Calculations on tetrakis(tert-butoxo)hafnium adsorbed on a full inhibitor layer of butanal (bound by butanal → C4H7O* + ½ H2; 3.8 per nm²), less one molecule per cell, on bare ruthenium(0001) (1.57 nm² periodic slab model) with transition-state theory on rev-vdW-DF2//r2SCAN+rVV10 (remark: not checked against measurements; the inhibitors move aside, over an unknown barrier; with estimated vibrations) yield a Arrhenius activation energy of molecular desorption (250 °C) of 0.89 eV, a log10 of the rate constant of molecular desorption in s⁻¹ (150 °C) of 10.3 and a log10 of the rate constant of molecular desorption in s⁻¹ (250 °C) of 12.3.
Calculations on (cyclopentadienyl)indium adsorbed on a-Al2O3 (7.2 OH/nm²) (1.11 nm² periodic slab model) with transition-state theory on rev-vdW-DF2//r2SCAN+rVV10 (remark: not checked against measurements; one patch of a glass that a learned potential made; the adsorbed molecule has a nearly broken bond; the slab has a lower form) yield a Arrhenius activation energy of molecular desorption (250 °C) of 0.77 eV, a log10 of the rate constant of molecular desorption in s⁻¹ (150 °C) of 7.5, a log10 of the rate constant of molecular desorption in s⁻¹ (250 °C) of 9.3, a log10 of the rate constant of molecular desorption in s⁻¹ (350 °C) of 10.5 and a log10 of the rate constant of molecular desorption in s⁻¹ (450 °C) of 11.3.
With transition-state theory on ωB97M-V//r2SCAN+rVV10, we obtain for benzotriazole adsorbed on a-SiO2 (4.1 OH/nm²) (1.45 nm² periodic slab model) (remark: not checked against measurements; one patch of a glass that a learned potential made; the slab has a lower form) a Arrhenius activation energy of molecular desorption (250 °C) of 1.33 eV, a log10 of the rate constant of molecular desorption in s⁻¹ (150 °C) of 2.9, a log10 of the rate constant of molecular desorption in s⁻¹ (250 °C) of 5.9, a log10 of the rate constant of molecular desorption in s⁻¹ (350 °C) of 8.0 and a log10 of the rate constant of molecular desorption in s⁻¹ (450 °C) of 9.4.
Calculations on Hf(NO3)4 adsorbed on a full inhibitor layer of acetic acid (bound by AcOH + NH2* → C2H3O2* + NH3; 4.3 per nm²) on amorphous Si3N4 with 4.3 NH2 and 4.3 NH per nm² (1.16 nm² cell) with transition-state theory on optB88-vdW//r2SCAN+rVV10 (remark: not checked against measurements; one patch of a glass that a learned potential made; the slab has a lower form; with estimated vibrations) yield a Arrhenius activation energy of molecular desorption (250 °C) of 1.33 eV, a log10 of the rate constant of molecular desorption in s⁻¹ (150 °C) of 4.7, a log10 of the rate constant of molecular desorption in s⁻¹ (250 °C) of 7.7 and a log10 of the rate constant of molecular desorption in s⁻¹ (350 °C) of 9.8.
Calculations on HfCl4 adsorbed on a full inhibitor layer of acetic acid (bound by AcOH + OH* → C2H3O2* + H2O; 6.7 per nm²) on a-HfO2 (6.7 OH/nm²) (1.19 nm² periodic slab model) with transition-state theory on rev-vdW-DF2//r2SCAN+rVV10 (remark: not checked against measurements; one patch of a glass that a learned potential made; with estimated vibrations) yield a Arrhenius activation energy of molecular desorption (250 °C) of 1.26 eV, a log10 of the rate constant of molecular desorption in s⁻¹ (150 °C) of 3.6, a log10 of the rate constant of molecular desorption in s⁻¹ (250 °C) of 6.5 and a log10 of the rate constant of molecular desorption in s⁻¹ (350 °C) of 8.4.
Calculations on pentanenitrile adsorbed on bare copper(111) (0.88 nm² periodic slab model) with transition-state theory on r2SCAN+rVV10 yield a Arrhenius activation energy of molecular desorption (250 °C) of 0.85 eV, a log10 of the prefactor of molecular desorption in s⁻¹ (250 °C) of 17.1, a log10 of the rate constant of molecular desorption in s⁻¹ (150 °C) of 6.9, a log10 of the rate constant of molecular desorption in s⁻¹ (250 °C) of 8.9, a log10 of the rate constant of molecular desorption in s⁻¹ (350 °C) of 10.2 and a log10 of the rate constant of molecular desorption in s⁻¹ (450 °C) of 11.1.
Calculations on (dimethylamino)trimethylsilane adsorbed on amorphous WO3 with 4.1 OH/nm² (model of the native oxide on W) (1.46 nm² periodic slab model) with transition-state theory on r2SCAN+rVV10 (remark: not checked against measurements; one patch of a glass that a learned potential made) yield a Arrhenius activation energy of molecular desorption (250 °C) of 0.74 eV, a log10 of the prefactor of molecular desorption in s⁻¹ (250 °C) of 19.6, a log10 of the rate constant of molecular desorption in s⁻¹ (150 °C) of 10.7 and a log10 of the rate constant of molecular desorption in s⁻¹ (250 °C) of 12.4.
Calculations on MoO2Cl2 adsorbed on a full inhibitor layer of butanethiol (bound by BuSH → C4H9* + S* + ½ H2; 2.7 per nm²) on bare tungsten(110) (1.48 nm² periodic slab model) with transition-state theory on rev-vdW-DF2//r2SCAN+rVV10 (remark: not checked against measurements; the adsorbed precursor is ionized, so this holds only at about one per cell; with estimated vibrations) yield a Arrhenius activation energy of molecular desorption (400 °C) of 0.63 eV, a log10 of the rate constant of molecular desorption in s⁻¹ (250 °C) of 10.3, a log10 of the rate constant of molecular desorption in s⁻¹ (400 °C) of 11.7 and a log10 of the rate constant of molecular desorption in s⁻¹ (550 °C) of 12.6.
Calculations on H2 adsorbed on a full inhibitor layer of butanethiol (bound by BuSH + OH* → C4H9S* + H2O; 2.7 per nm²) on a-TiO2 (4.1 OH/nm²) (1.46 nm² periodic slab model) with transition-state theory on optB88-vdW//r2SCAN+rVV10 (remark: r2SCAN+rVV10 missed its lab check on layers' densities and losses; one patch of a glass that a learned potential made) yield a Arrhenius activation energy of molecular desorption (250 °C) of 0.06 eV, a log10 of the rate constant of molecular desorption in s⁻¹ (150 °C) of 12.1, a log10 of the rate constant of molecular desorption in s⁻¹ (250 °C) of 12.3, a log10 of the rate constant of molecular desorption in s⁻¹ (350 °C) of 12.3 and a log10 of the rate constant of molecular desorption in s⁻¹ (450 °C) of 12.4.
Calculations on MoCl5 adsorbed on clean NiAl (110) facet (0.92 nm² periodic slab model) with transition-state theory on r2SCAN+rVV10 (remark: not checked against measurements) yield a Arrhenius activation energy of molecular desorption (250 °C) of 3.56 eV, a log10 of the prefactor of molecular desorption in s⁻¹ (250 °C) of 17.8, a log10 of the rate constant of molecular desorption in s⁻¹ (150 °C) of -24.6, a log10 of the rate constant of molecular desorption in s⁻¹ (250 °C) of -16.5, a log10 of the rate constant of molecular desorption in s⁻¹ (350 °C) of -11.0 and a log10 of the rate constant of molecular desorption in s⁻¹ (450 °C) of -7.1.
With transition-state theory on rev-vdW-DF2//r2SCAN+rVV10, we obtain for H2 adsorbed on a full inhibitor layer of butylphosphonic acid (bound by BuPO3H2 + OH* → PC4H10O3* + H2O; 4.7 per nm²) on a-Ta2O5 (4.7 OH/nm²) (1.27 nm² periodic slab model) (remark: r2SCAN+rVV10 missed its lab check on layers' densities and losses; one patch of a glass that a learned potential made; the reference surface relaxed to a lower form; the slab has a lower form) a Arrhenius activation energy of molecular desorption (250 °C) of 0.05 eV, a log10 of the rate constant of molecular desorption in s⁻¹ (150 °C) of 12.8, a log10 of the rate constant of molecular desorption in s⁻¹ (250 °C) of 12.9, a log10 of the rate constant of molecular desorption in s⁻¹ (350 °C) of 13.0 and a log10 of the rate constant of molecular desorption in s⁻¹ (450 °C) of 13.0.
Calculations on MoCl5 adsorbed on a full inhibitor layer of bis(dimethylamino)dimethylsilane (bound by SiMe2(NMe2)2 → SiC4H12N* + C2H6N*; 1.1 per nm²), less one molecule per cell, on clean TiN (100) facet (1.78 nm² periodic slab model) with transition-state theory on optB88-vdW//r2SCAN+rVV10 (remark: not checked against measurements; with estimated vibrations) yield a Arrhenius activation energy of molecular desorption (400 °C) of 6.07 eV, a log10 of the rate constant of molecular desorption in s⁻¹ (250 °C) of -39.2, a log10 of the rate constant of molecular desorption in s⁻¹ (400 °C) of -26.2 and a log10 of the rate constant of molecular desorption in s⁻¹ (550 °C) of -17.9.
Calculations on MoCl5 adsorbed on a full inhibitor layer of isopropanol (bound by iPrOH → C3H7O* + ½ H2; 3.9 per nm²) on bare molybdenum(110) (1.54 nm² periodic slab model) with transition-state theory on optB88-vdW//r2SCAN+rVV10 (remark: not checked against measurements; the inhibitors move aside, over an unknown barrier; with estimated vibrations) yield a Arrhenius activation energy of molecular desorption (400 °C) of 4.13 eV, a log10 of the rate constant of molecular desorption in s⁻¹ (250 °C) of -21.7, a log10 of the rate constant of molecular desorption in s⁻¹ (400 °C) of -12.8 and a log10 of the rate constant of molecular desorption in s⁻¹ (550 °C) of -7.2.
With transition-state theory on HSE06-D3(BJ)//r2SCAN+rVV10, we obtain for tricarbonyl(trimethylenemethane)ruthenium adsorbed on a full inhibitor layer of 3-hexyne (bound by hexyne + H* → C6H11*; 2.7 per nm²), less one molecule per cell, on a-MoO3 surface (4.1 OH nm⁻²) representing the native oxide of molybdenum (1.46 nm² periodic slab model) (remark: not checked against measurements; one patch of a glass that a learned potential made; with estimated vibrations) a Arrhenius activation energy of molecular desorption (250 °C) of 0.71 eV, a log10 of the rate constant of molecular desorption in s⁻¹ (150 °C) of 9.1, a log10 of the rate constant of molecular desorption in s⁻¹ (250 °C) of 10.8 and a log10 of the rate constant of molecular desorption in s⁻¹ (350 °C) of 11.8.